Formula  Symmetry  Case  Method  Result
Rb2LaBiS4  P2/m  -  HSE06  calculated E_g (direct) 2.902 eV; reciprocal of the direction-averaged inverse hole effective mass 0.664 m0
beryllium cadmium telluride BeCd₂Te₃  #36  -  PBEsol  calculated E_g (direct) 1.417 eV
SrGa2O4  C2  on the lattice of SrAl2O4  DD-RSH-CAM  calculated E_g (direct) 6.925 eV
cyanogen  #61  under 1 GPa  RS-DDH  calculated E_g (direct) 8.063 eV